{"formula": "ordered Cs0.75Rb0.25Br0.5I0.5", "sg": "R-3m", "case": "(10-10) surface plane, film thickness 7.4 Å", "xc": "PET-MAD-S 1.6 (machine-learned potential)", "surface energy [J/m2]": 0.2}
{"formula": "Ca4 Ge1 N4", "sg": "P2_1/c", "xc": "r2SCAN", "remark": "doubtful: it includes the strain energy of another functional's geometry", "energy of formation [eV/atom]": -1.0}
{"formula": "Nb1 Re1 Si1", "sg": "P-62m", "case": "(10-10) surface plane, film thickness 11.8 Å", "xc": "PBEsol", "mean distance to the nearest neighbour [Å]": 2.507, "distance between the film's outermost nuclei [Å]": 10.23, "shortest distance between two atoms [Å]": 2.352}
{"formula": "CaF2-type CoSi2", "case": "neutral point defect Si_{Co}, Co-rich environment, 24 atoms per supercell", "xc": "TPSS", "remark": "doubtful: it includes the strain energy of another functional's geometry", "defect formation energy [eV]": 3.1}
{"formula": "Ag1 K1 Te1", "sg": "P4/nmm", "case": "(100) surface plane, film thickness 7.1 Å", "xc": "PBE+D3(BJ)", "calculated smallest direct gap [eV]": 0.911}
{"formula": "Au1 I3 Rb1", "sg": "C2/m", "xc": "r2SCAN", "hole mass (harmonic mean over directions) [m_e]": 0.453}
{"formula": "Bi2Sb2Te5Se", "sg": "Pm", "xc": "PET-OMAD-S+D3(BJ) (machine-learned potential)", "volume [Å³/atom]": 30}
{"formula": "Co1 Ni1 Si4", "sg": "P4/mmm", "case": "(101) surface plane, film thickness 6.2 Å", "xc": "PBE", "work function [eV]": 5.1}
{"formula": "C2 Mo1 Si1", "sg": "R3m", "case": "(11-20) surface plane, film thickness 4.7 Å", "xc": "PBE", "mean distance to the nearest neighbour [Å]": 1.881, "distance between the film's outermost nuclei [Å]": 3.334, "shortest distance between two atoms [Å]": 1.822}
{"formula": "MgZnO2", "sg": "P-6m2", "experiment": "Mg0.5Zn0.5O (alloy): band gap 4.5 eV (film, metastable solid solution)", "xc": "HSE06@PBE", "calculated band gap [eV]": 3.0}
{"formula": "Ge1 Si1 Ti1", "sg": "Fdd2", "xc": "PBEsol", "lattice constant a [Å]": 4.879, "lattice constant b [Å]": 8.620, "lattice constant c [Å]": 8.349, "density [g/cm³]": 5.621, "mean distance to the nearest neighbour [Å]": 2.569, "shortest distance between two atoms [Å]": 2.569}
{"formula": "InGaO3", "sg": "Pna21", "xc": "PBE+D3(BJ)", "remark": "doubtful: it includes the strain energy of another functional's geometry", "energy of mixing from In2O3 and Ga2O3 in the Pbcn structure [meV/atom]": -2.533}